Simulation summary

DFT (PBEsol) gives AlN(110) surface (F-43m, #216) (4.6-Å-thick slab) an IP of 5.24 eV. When AlN (P63mc) is measured, the ionisation energy is 9.5 eV (air-exposed epitaxial film, unchanged after sputter and anneal, synchrotron ARUPS).
DFT (PBEsol) gives AgLiTe(110) surface (F-43m, #216) (11.5-Å-thick slab) an IP of 4.33 eV.
HSE06@PBE gives the (110) surface of Cs2SiF6 (Fm-3m) (6.3 Å film) an IP of 9.46 eV.
HSE06@PBE gives body-centered tetragonal ZnO(110) surface (13.7-Å-thick slab) an IP of 7.37 eV. In the lab, ZnO (P63mc) shows an ionisation energy of 7.3 eV (n-type, photoelectric emission).
HSE06@PBE predicts that a two-dimensional (2D) nanosheet of BiSb3Se4Te2 (Pm, #6) (layer count 2) (remark: doubtful) has an IP of 5.58 eV.
hybrid DFT (HSE06) gives a two-dimensional (2D) nanosheet of H4MgMnO4 (remark: not the ground state) an IP of 3.18 eV.
BLYP predicts that a two-dimensional (2D) nanosheet of Ge4H has an IP of 4.16 eV.
hybrid DFT (HSE06) predicts that a sheet of Sn2S3Se (Pm) (1 layer) (remark: doubtful) has an IP of 6.80 eV.
DFT (PBEsol) gives ordered Mg0.5Zn0.5Se(11-20) surface (P3m1, #156) (6.1-Å-thick slab) an IP of 5.97 eV.
DFT (LDA) predicts that corundum-type In2O3(0001) surface (4.9-Å-thick slab) has an IP of 6.01 eV. As measured, In2O3 (Ia-3) has an ionisation energy of 8.15 eV.
DFT (LDA) predicts that SnNa4S4(001) surface (P-421c, #114) (13.9-Å-thick slab) has an IP of 6.09 eV.
DFT (PBEsol) gives the (110) surface plane of stishovite (SiO2) (8.9-Å-thick slab) an IP of 7.74 eV. In experiments on SiO2 (amorphous), the ionisation energy is 9.4 eV.